At the a mean-field microkinetic model on RPBE//rev-vdW-DF2 (worse than guessing on published processes) level, thermal ALD of WSi2 on Si-terminated tetragonal WSi2(112) from W((CH3)3CN)2(N(CH3)2)2, then SiH2Cl2 (doses: 10 Pa for 2 s then 100 Pa for 10 s, with 5 s purges) (remark: this model missed its lab check; growth from the precursor alone may be false; the model has no sink for the precursor's carbon, so any that stays limits growth; saturation is unsure, as dense layers rebuild the surface; no growth of WSi2; that may be false, as this functional puts deposition too far uphill) shows a net Si gain per ALD cycle at a substrate temperature of 400 °C of 0.00 atoms/nm² and a net W gain per ALD cycle at a substrate temperature of 400 °C of 0.00 atoms/nm².
According to a mean-field microkinetic model on optB88-vdW//rev-vdW-DF2 (worse than guessing on published processes), thermal ALD of TiSi2 on Si-terminated C54-TiSi2(111) from TiF4, then SiHCl3, then H2 (doses: 10 Pa for 2 s then 100 Pa for 10 s then 100 Pa for 10 s, with 5 s purges) (remark: this model missed its lab check; some by-products' volatility is assumed; saturation is unsure, as dense layers rebuild the surface; no growth of TiSi2, with solid TiCl3 favoured; that may be false, as this functional puts deposition too far uphill; not yet steady) has a net Si gain per ALD cycle at a substrate temperature of 100 °C of 0.00 atoms/nm² and a net Ti gain per ALD cycle at a substrate temperature of 100 °C of 0.00 atoms/nm².
According to a mean-field microkinetic model on r²SCAN+rVV10//rev-vdW-DF2 (worse than guessing on published processes), thermal ALD of TaSi₂ on Si-terminated TaSi₂(10-12) using TaF₅ and then SiH₂Cl₂ (doses: 10 Pa for 2 s then 100 Pa for 10 s, with 5 s purges) (remark: this model missed its lab check; some by-products' volatility is assumed; saturation is unsure, as dense layers rebuild the surface; self-limited growth; the amount may depend on the film's assumed reach) has a net Si gain per ALD cycle at a substrate temperature of 300 °C of 19 atoms/nm², a net Ta gain per ALD cycle at a substrate temperature of 300 °C of 9.6 atoms/nm², a net Si gain per ALD cycle at a substrate temperature of 400 °C of 18 atoms/nm² and a net Ta gain per ALD cycle at a substrate temperature of 400 °C of 9.2 atoms/nm².